Simulation summary

compound; symmetry; theory; result
Ag6In; #148; r²SCAN; "n(Ag 4d) per atom summed over filled states 9.9; DOS-weighted average of E − E_F over occupied Ag 4d states -4.82 eV; n(In 5s) per atom summed over filled states 1.3; DOS-weighted average of E − E_F over occupied In 5s states -5.98 eV; n(In 5p) per atom summed over filled states 2.6; DOS-weighted average of E − E_F over occupied In 5p states -3.50 eV"
C3H7ClFN; #14; r2SCAN+rVV10; "n(Cl 3p) per atom summed over filled states 5.7; occupied Cl 3p band center relative to the valence band maximum -0.44 eV; n(F 2p) per atom summed over filled states 5.3; occupied F 2p band center relative to the valence band maximum -4.77 eV"
Ti6SnBi; #200; r²SCAN; "n(Ti 3d) per atom summed over filled states 3.0; DOS-weighted average of E − E_F over occupied Ti 3d states -1.34 eV; n(Sn 5s) per atom summed over filled states 1.3; DOS-weighted average of E − E_F over occupied Sn 5s states -8.43 eV; n(Sn 5p) per atom summed over filled states 3.4; DOS-weighted average of E − E_F over occupied Sn 5p states -3.10 eV"
In2SnTeO8; Cmmm; r²SCAN; "n(O 2p) per atom summed over filled states 5.0; occupied O 2p band center relative to the valence band maximum -2.39 eV"
Sc6Rh5Zn; Immm; r²SCAN; "n(Sc 3d) per atom summed over filled states 1.8; DOS-weighted average of E − E_F over occupied Sc 3d states -2.43 eV; n(Rh 4d) per atom summed over filled states 8.4; DOS-weighted average of E − E_F over occupied Rh 4d states -2.83 eV; n(Zn 3d) per atom summed over filled states 9.9; DOS-weighted average of E − E_F over occupied Zn 3d states -7.53 eV"
PtCu2Al6; #71; r²SCAN; "n(Pt 5d) per atom summed over filled states 9.1; DOS-weighted average of E − E_F over occupied Pt 5d states -4.54 eV; n(Cu 3d) per atom summed over filled states 9.7; DOS-weighted average of E − E_F over occupied Cu 3d states -4.14 eV; n(Al 3p) per atom summed over filled states 2.2; DOS-weighted average of E − E_F over occupied Al 3p states -3.59 eV"
Bi(NO3)3; P21/c; r2SCAN+rVV10; "n(Bi 6s) per atom summed over filled states 2.0; occupied Bi 6s band center relative to the valence band maximum -8.04 eV; n(Bi 6p) per atom summed over filled states 1.3; occupied Bi 6p band center relative to the valence band maximum -4.79 eV; n(N 2p) per atom summed over filled states 1.8; occupied N 2p band center relative to the valence band maximum -7.53 eV"
C7H5Br2NS; #14; r2SCAN+rVV10; "n(S 3p) per atom summed over filled states 4.3; occupied S 3p band center relative to the valence band maximum -1.39 eV; n(Br 4p) per atom summed over filled states 5.0; occupied Br 4p band center relative to the valence band maximum -2.65 eV"
UTiNb2O10; #70; r²SCAN; "n(U 6d) per atom summed over filled states 1.6; occupied U 6d band center relative to the valence band maximum -3.07 eV; n(U 5f) per atom summed over filled states 2.6; occupied U 5f band center relative to the valence band maximum -1.71 eV; n(Ti 3d) per atom summed over filled states 1.9; occupied Ti 3d band center relative to the valence band maximum -3.11 eV"
Hf2ZrTaFe8; #156; r²SCAN; "n(Hf 5d) per atom summed over filled states 3.2; DOS-weighted average of E − E_F over occupied Hf 5d states -2.42 eV; n(Zr 4d) per atom summed over filled states 3.2; DOS-weighted average of E − E_F over occupied Zr 4d states -2.48 eV; n(Ta 5d) per atom summed over filled states 4.0; DOS-weighted average of E − E_F over occupied Ta 5d states -2.45 eV"
C13H9Cu2IN4; #11; r2SCAN+rVV10; "n(Cu 3d) per atom summed over filled states 9.7; occupied Cu 3d band center relative to the valence band maximum -1.35 eV; n(C 2p) per atom summed over filled states 2.5; occupied C 2p band center relative to the valence band maximum -5.93 eV; n(N 2p) per atom summed over filled states 3.3; occupied N 2p band center relative to the valence band maximum -5.77 eV"
La2MgSb4; P-4m2; r2SCAN+rVV10; "n(La 5d) per atom summed over filled states 2.1; DOS-weighted average of E − E_F over occupied La 5d states -2.13 eV; n(La 4f) per atom summed over filled states 0.2; DOS-weighted average of E − E_F over occupied La 4f states -1.07 eV; n(Sb 5s) per atom summed over filled states 1.6; DOS-weighted average of E − E_F over occupied Sb 5s states -8.68 eV"
PdAuZn6; P4/mmm; r²SCAN; "n(Pd 4d) per atom summed over filled states 9.6; DOS-weighted average of E − E_F over occupied Pd 4d states -3.62 eV; n(Au 5d) per atom summed over filled states 9.8; DOS-weighted average of E − E_F over occupied Au 5d states -5.52 eV; n(Zn 3d) per atom summed over filled states 10; DOS-weighted average of E − E_F over occupied Zn 3d states -7.91 eV"
ordered In0.75Ga0.25; #225; r²SCAN; "n(Ga 4p) per atom summed over filled states 1.7; DOS-weighted average of E − E_F over occupied Ga 4p states -3.45 eV"
RbAg2AsCl8; #2; r2SCAN+rVV10; "n(As 4p) per atom summed over filled states 2.3; n(Cl 3p) per atom summed over filled states 5.4; DOS-weighted average of E − E_F over occupied Cl 3p states -2.64 eV"
RbAcGeO4; #11; r²SCAN; "n(Rb 4p) per atom summed over filled states 5.9; occupied Rb 4p band center relative to the valence band maximum -9.09 eV; n(Ac 6d) per atom summed over filled states 1.1; occupied Ac 6d band center relative to the valence band maximum -2.00 eV; n(Ac 5f) per atom summed over filled states 0.4; occupied Ac 5f band center relative to the valence band maximum -1.71 eV"
Bi25GaO39; #1; r²SCAN; "n(Ga 4p) per atom summed over filled states 0.8; occupied Ga 4p band center relative to the valence band maximum -3.17 eV; n(O 2p) per atom summed over filled states 5.0; occupied O 2p band center relative to the valence band maximum -2.36 eV"
ScZr2Ni4Si4; #71; r²SCAN; "n(Si 3p) per atom summed over filled states 3.1; DOS-weighted average of E − E_F over occupied Si 3p states -3.59 eV"
AgRh5Se8; #216; r²SCAN; "n(Ag 4d) per atom summed over filled states 9.7; DOS-weighted average of E − E_F over occupied Ag 4d states -4.53 eV; n(Rh 4d) per atom summed over filled states 8.0; DOS-weighted average of E − E_F over occupied Rh 4d states -2.71 eV; n(Se 4p) per atom summed over filled states 4.3; DOS-weighted average of E − E_F over occupied Se 4p states -3.92 eV"
SnTaS2; #194; r²SCAN; "n(Sn 5s) per atom summed over filled states 1.7; DOS-weighted average of E − E_F over occupied Sn 5s states -6.57 eV; n(Sn 5p) per atom summed over filled states 2.1; DOS-weighted average of E − E_F over occupied Sn 5p states -3.64 eV; n(Ta 5d) per atom summed over filled states 4.0; n(S 3p) per atom summed over filled states 4.5"
PtC6N4H12Cl2; P-1; r2SCAN+rVV10; "n(H 1s) per atom summed over filled states 0.6; occupied H 1s band center relative to the valence band maximum -5.44 eV; n(Cl 3p) per atom summed over filled states 5.5; occupied Cl 3p band center relative to the valence band maximum -2.19 eV"
Ta2Mo3; P4/mmm; r²SCAN; "n(Ta 5d) per atom summed over filled states 3.9; DOS-weighted average of E − E_F over occupied Ta 5d states -2.16 eV; n(Mo 4d) per atom summed over filled states 5.3; DOS-weighted average of E − E_F over occupied Mo 4d states -2.25 eV"
Rb2NaCrBr6; #225; r2SCAN+U+rVV10; "n(Rb 4p) per atom summed over filled states 6.0; occupied Rb 4p band center relative to the valence band maximum -9.41 eV; n(Cr 3d) per atom summed over filled states 4.5; occupied Cr 3d band center relative to the valence band maximum -2.28 eV; n(Br 4p) per atom summed over filled states 5.6; occupied Br 4p band center relative to the valence band maximum -1.52 eV"
LaFeAl11; #12; r²SCAN; "n(La 5d) per atom summed over filled states 2.5; DOS-weighted average of E − E_F over occupied La 5d states -2.71 eV; n(La 4f) per atom summed over filled states 0.2; DOS-weighted average of E − E_F over occupied La 4f states -1.29 eV; n(Fe 3d) per atom summed over filled states 7.0; DOS-weighted average of E − E_F over occupied Fe 3d states -2.21 eV"